Within HSE06, tetragonal LaPO₄ (space group I-42m) is found to have a computed smallest valence-to-conduction band separation at the same k-point of 6.80 eV. Measurements on LaPO4 (P21/c) find a band gap of 8.7 eV.
hexagonal Zr₂CBi (space group P6₃/mmc) was studied in r2SCAN, where its average volume per atom equals 18.8 Å³/atom.
Within r2SCAN, hexagonal ThAu₂ (space group P6/mmm) is found to have a ΔH_f of -0.78 eV per atom.
Within HSE06, monoclinic Sb₂As₂Se₅I₂ (space group C2) is found to have a computed electronic band gap of 1.25 eV.
rhombohedral AgH₃F₄ (space group R-3) was studied in r2SCAN+D4, where its electron effective mass m* equals 0.65 m_e.
Within r2SCAN+rVV10, ThTe3 (space group Cmcm) is found to have a mass density of 8.00 g cm⁻³, a signed distance to the hull of all other phases (positive above) of 46 meV per atom, a cohesive energy (E_coh) of 4.56 eV per atom and a density of states at the Fermi level of 0.30 per eV per atom. Experimentally, ThTe3 (ZrSe3 type, monoclinic, P21/m) has a density of 7.4 g/cm³ (measured density, direct density measurement).
Within GW (G₀W₀@r2SCAN), fluorite-type PbF₂ (start: r²SCAN) is found to have a computed electronic band gap of 7.12 eV. As measured, PbF2 (Fm-3m) has a band gap of 5.0 eV (cubic).
trigonal MgGe₂As₂Se₂ (space group P-3m1) was studied in r2SCAN+rVV10, where its average volume per atom equals 23.9 Å³/atom.
Within HSE06, rhombohedral CsVF₆ (space group R-3) is found to have a computed smallest valence-to-conduction band separation at the same k-point of 5.22 eV.
tetragonal CaPtN (space group P4₂/mmc) was studied in phonons alone in r2SCAN, at 300 K, where its electronic mean free path ℓ at T = 300 K calculated with r²SCAN equals 30.5 nm.
Within r2SCAN+rVV10, trigonal Na₃AlF₆ (space group P-31c) is found to have a ΔH_f of -3.41 eV per atom. As measured, Na3AlF6 (P21/c) has a formation enthalpy of -3301.2 kJ/mol.
Within PBEsol with the coupling to phonons, B2 RuAl (space group Pm-3m) is found to have a Sommerfeld coefficient of 5.09 mJ/(mol K²).
orthorhombic Pd₃Al (space group Cmcm) was studied in PBEsol, where its net magnetization equals 0.00 Bohr magnetons per atom.
Within PBEsol, rhombohedral Na₂SnCl₆ (space group R3) is found to have a maximum longitudinal piezoelectric stress coefficient of 0.16 C/m2, a largest squared coupling factor of the longitudinal thickness mode of 2.2 %, a minimum principal converse piezoelectric coefficient d with the field along the polar axis of -2.7 pC/N, a largest squared coupling factor of the thickness-shear mode of 6.7 %, a largest thin-film transverse piezoelectric coefficient e31,f of 0.20 C/m2 and a maximum piezoelectric energy-harvesting FOM (e31,f)²/(ε_0ε_r) of 0.7 GPa.
Within r2SCAN, tetragonal CaBeSiO₄ (space group I-4) is found to have a computed electronic band gap of 6.30 eV.
monoclinic OsSbTe (space group P2₁/c) was studied in HSE06, where its computed electronic band gap equals 1.42 eV.